DFT results

| crystal | symmetry | case | functional | remark | result |
|---|---|---|---|---|---|
| InSbS<sub>3</sub>Se | P1 | - | r2SCAN | - | compression modulus 14 GPa |
| RuNi<sub>3</sub> | Pm-3m | constrained to the RuPd<sub>3</sub> lattice | PET-OMat-S (machine-learned potential) | - | G<sub>Hill</sub> 34.23 GPa; polycrystalline Young's modulus (Hill) 82.20 GPa; C11 80.67 GPa; C12 28.36 GPa; C44 40.97 GPa; Poisson's ratio (Hill) 0.201 |
| Ir<sub>7</sub>Ge<sub>3</sub>Si | P-6m2 | - | r2SCAN | - | volumetric mass density 15.75 g/cm^3; average nearest-neighbour interatomic distance 2.467 Å; lattice parameter along the a axis 4.079 Å; c-axis lattice parameter 11.65 Å; Ir-site bond distance averaged over the first neighbor shell 2.765 Å |
| PtSe<sub>5</sub>SF<sub>2</sub> | P1 | - | rev-vdW-DF2 | - | harmonic mean of the directional hole effective masses 0.695 mₑ |
| Sc4ZrAu | P4/mmm | - | HSE06 | - | C33 113.2 GPa; C44 54.08 GPa; Poisson's ratio (Hill) 0.265; longitudinal acoustic velocity (polycrystalline average) 4.637 km/s; polycrystalline shear wave velocity 2.623 km/s; elastic Debye temperature θ<sub>D</sub> 303.9 K |
| Pb<sub>2</sub>FeTaO<sub>6</sub> | P4/mmm | - | OFR2 | not the ground state | reflectance at 589 nm 25.15 %; index of refraction n for 589 nm light 2.995; optical constant k at λ = 589 nm 0.215; index of refraction n for 193 nm light 2.000; optical constant k at λ = 193 nm 1.863 |
| C2H8ClNOGe | P-1 | - | rVV10 | - | electron effective mass 1.14 mₑ |
| Hf<sub>3</sub>ZrFe<sub>4</sub> | I4/mmm | I4/mmm ordered phase, 50% dissimilar pairs | LAK | doubtful: it includes the strain energy of another functional's geometry | E<sub>f</sub> 0.10 eV per atom |
| MgMn<sub>2</sub>Al<sub>5</sub> | I4/mmm | - | SevenNet-0 (machine-learned potential) | - | G<sub>Hill</sub> 24.82 GPa; polycrystalline Young's modulus (Hill) 67.70 GPa; highest zone-center phonon frequency of the computed cell 304.9 cm^-1; Poisson's ratio (Hill) 0.364; longitudinal acoustic velocity (polycrystalline average) 5.586 km/s; polycrystalline shear wave velocity 2.584 km/s |
| NiO | R-3m | +1.5% uniaxial strain along [1-100], other dimensions held | PBEsol+U | doubtful | electron effective mass 1.12 mₑ |
| TlFeSe<sub>2</sub> | C2/m | - | PBEsol+DMFT | not the ground state | largest persistent d-electron local moment in the paramagnet 1.057 μB; highest instantaneous on-site magnetic moment of the d electrons 2.091 μB; quasiparticle mass renormalization 2.047 |
| CaY<sub>2</sub>Au<sub>2</sub>AgIn<sub>3</sub> | Ima2 | - | HISS | - | DOS within ~0.4 eV of E<sub>F</sub> 0.367 states/eV per atom |
| Ta<sub>7</sub>Ni | Im-3m | - | HSE06 | - | compression modulus 200 GPa |
| SrTaNO<sub>2</sub> | P4mm | - | PBEsol | - | mean atomic volume 13.3 Å³ per atom |
| NaCaLuF<sub>6</sub> | P3 | - | MVS | - | computed electronic band gap 8.41 eV |
| Ba<sub>2</sub>IrNiZn<sub>6</sub> | R-3m | ε_[1-100] = -1%, uniaxial | PET-OMat-S (machine-learned potential) | - | mean atomic volume 22.3 Å³ per atom |
| HfTaNbN<sub>3</sub> | P3m1 | constrained to the VTaNbN<sub>3</sub> lattice | PBEsol | - | DOS within ~0.2 eV of E<sub>F</sub> 0.350 states/eV per atom |
| Mo<sub>2</sub>Ni | I4/mcm | - | PBEsol | - | DOS within ~0.2 eV of E<sub>F</sub> 1.043 states/eV per atom |
| WSn<sub>3</sub>S<sub>4</sub>Se<sub>4</sub> | R3m | - | r2SCAN | - | E<sub>f</sub> -0.41 eV per atom |
| CsSbF<sub>4</sub> | C2 | - | rev-vdW-DF2 | - | computed lowest direct band-gap energy E<sub>dir</sub> 4.392 eV |
| HfRhNiZn | I-4m2 | - | OFR2 | - | DOS within ~0.2 eV of E<sub>F</sub> 0.336 states/eV per atom; Fermi velocity averaged over the Fermi surface 5.884 10⁵ m/s |
| Hf<sub>2</sub>ZrCo<sub>3</sub> | P4/mmm | - | PBEsol | - | compression modulus 154 GPa |
| Nb<sub>3</sub>Au<sub>2</sub> | I4/mmm | ε_[001] = -1.5%, uniaxial | r2SCAN | - | DOS within ~0.2 eV of E<sub>F</sub> 0.632 states/eV per atom; strain energy per atom 2.698 meV atom⁻¹; uniaxial normal stress (compression negative) -3.132 GPa |
| LaH2I | R-3m | - | vdW-DF2 | - | C33 35.07 GPa; C44 6.85 GPa; Poisson's ratio (Hill) 0.262 |
| YGeTaO<sub>6</sub> | P312 | biaxial ε<sub>∥</sub> = -1%, (0001) plane | HSE06+BSE | - | binding energy E<sub>bind</sub> of the lowest momentum-direct exciton 0.675 eV; lowest dipole-allowed exciton energy 4.761 eV; optical absorption threshold at 10 per micron 4.669 eV; reflectance at 589 nm 13.31 %; index of refraction n for 589 nm light 2.149 |
| Ga2SbAs | Pmn21 | - | MACE-MPA-0 (machine-learned potential) | - | mean atomic volume 28.7 Å³ per atom |
| Ga6P4SbAs | C222 | - | vdW-DF-C09 | - | electron effective mass 0.07 mₑ |
| Hf<sub>3</sub>Sn<sub>2</sub> | P4/mbm | - | optB88-vdW | - | E<sub>f</sub> -0.17 eV per atom |
| BeZnSi<sub>2</sub>P<sub>4</sub> | Aem2 | - | PET-MAD-S 1.6 (machine-learned potential) | - | mean atomic volume 17.9 Å³ per atom |
| Y<sub>4</sub>TiP<sub>5</sub> | I4/m | - | PBEsol | - | mean atomic volume 20.4 Å³ per atom |
| CaZn2O3 | P3m1 | at 6 GPa | HSE06@PBE | - | computed lowest direct band-gap energy E<sub>dir</sub> 3.091 eV |
| Ti<sub>2</sub>Si | I4/mcm | - | LDA | doubtful: it includes the strain energy of another functional's geometry | E<sub>f</sub> -0.72 eV per atom |